{"compound": "ScTaS₄", "space_group": "P2/m", "system": "hole carriers", "method": "r²SCAN + spin-orbit coupling", "remark": "The undoped crystal's own electrons and holes change the coefficient by 10 μV/K or more up to 10¹⁸ per cm³ at 300 K, up to 10¹⁹ at 600 K and up to 10²⁰ at 900 K, and the second set's often at heavier doping and lower temperature too. Those values, of which some even have their sign reversed, hang on the gap, and on giving electrons and holes the same relaxation time. r2SCAN usually makes a gap too narrow. HSE06 gives these bands a gap of 0.70 eV", "300 K Seebeck coefficient when doped to 1e+18 carriers per cubic centimeter [uV/K]": 544, "300 K Seebeck coefficient when doped to 1e+19 carriers per cubic centimeter [uV/K]": 370, "300 K Seebeck coefficient when doped to 1e+20 carriers per cubic centimeter [uV/K]": 178, "300 K Seebeck coefficient when doped to 1e+21 carriers per cubic centimeter [uV/K]": 47}
{"compound": "Sr₂PdF₆", "space_group": "Cmce", "system": "hole carriers", "method": "r²SCAN + spin-orbit coupling", "remark": "The holes are so heavy that they may hop rather than move in bands, which the calculation assumes", "300 K Seebeck coefficient when doped to 1e+18 carriers per cubic centimeter [uV/K]": 823, "300 K Seebeck coefficient when doped to 1e+19 carriers per cubic centimeter [uV/K]": 625, "300 K Seebeck coefficient when doped to 1e+20 carriers per cubic centimeter [uV/K]": 426, "300 K Seebeck coefficient when doped to 1e+21 carriers per cubic centimeter [uV/K]": 222}
{"compound": "hexagonal BaZrSe3", "space_group": "P63/mmc", "system": "holes", "method": "r²SCAN + spin-orbit coupling", "remark": "The undoped crystal's own electrons and holes change the coefficient by 10 μV/K or more up to 10¹⁹ per cm³ at 300 K, up to 10²⁰ at 600 K and up to 10²⁰ at 900 K, and the second set's often at heavier doping and lower temperature too. Those values hang on the gap, and on giving electrons and holes the same relaxation time. r2SCAN can close a real gap. HSE06 gives these bands a gap of 0.02 eV", "300 K Seebeck coefficient when doped to 1e+18 carriers per cubic centimeter [uV/K]": 34, "300 K Seebeck coefficient when doped to 1e+19 carriers per cubic centimeter [uV/K]": 90, "300 K Seebeck coefficient when doped to 1e+20 carriers per cubic centimeter [uV/K]": 131, "300 K Seebeck coefficient when doped to 1e+21 carriers per cubic centimeter [uV/K]": 59}
{"compound": "SrMg₂WN₄", "space_group": "Pmn2₁", "system": "n-type conduction", "method": "r²SCAN + spin-orbit coupling", "300 K Seebeck coefficient when doped to 1e+18 carriers per cubic centimeter [uV/K]": -494, "300 K Seebeck coefficient when doped to 1e+19 carriers per cubic centimeter [uV/K]": -298, "300 K Seebeck coefficient when doped to 1e+20 carriers per cubic centimeter [uV/K]": -121, "300 K Seebeck coefficient when doped to 1e+21 carriers per cubic centimeter [uV/K]": -25}